{"formula": "clean Ni(111)", "case": "ordered monolayer of the thiol C12H10S (R-SH → RS* + ½ H2, R = biphenyl-4-yl), 3.21 molecules/nm², 1 per cell", "xc": "rev-vdW-DF2", "remark": "this kind of calculation missed its lab check; such tilts were far too large", "inclination of the molecular tails to the surface normal [°]": 48}
{"formula": "one Ar atom on free-standing monolayer 1H-MoS2 with a vacancy of one Mo and three of its S neighbours (cut from the upper face)", "xc": "transition-state theory on HSE06-D3(BJ) on r²SCAN+rVV10 geometries", "remark": "not checked against measurements; the defect has reconstructed, with an atom moved to another site; rough, by a factor of ten or more; no tunnelling", "decadic logarithm of the sheet penetration rate (s⁻¹ per opening, from free gas at 1 bar, 25 °C)": -58.2, "decadic logarithm of the sheet penetration rate (s⁻¹ per opening, from free gas at 1 bar, 400 °C)": -22.4}
{"formula": "zinc blende AlN with Zn on 4.17% of the cation sites and Ge on 4.17% of the cation sites", "case": "stress-free, one quasi-random Al44Zn2Ge2N48 cell", "xc": "HSE06 on r²SCAN+rVV10 geometries", "remark": "not checked against measurements", "ΔE relative to wurtzite [meV per formula unit]": 55.1}
{"formula": "SiH2I–I bond-breaking step SiH2I2* → SiH2I* + I* on Si-terminated CoSi2(111) with 1.8 PF3 nm⁻² preadsorbed", "case": "simulation cell of 1.12 nm² in the surface plane", "xc": "harmonic transition-state theory on r²SCAN+rVV10//rev-vdW-DF2", "remark": "the same calculation in rev-vdW-DF2 missed its lab check on clean surfaces' barriers", "log10 of the rate constant of the forward reaction in s⁻¹ at 200 °C": 6.2, "log10 of the rate constant of the forward reaction in s⁻¹ at 300 °C": 7.3, "log10 of the rate constant of the forward reaction in s⁻¹ at 400 °C": 8.0, "base-10 logarithm of the per-site reverse rate constant in s⁻¹ at 300 °C and unit coverages": -5.1}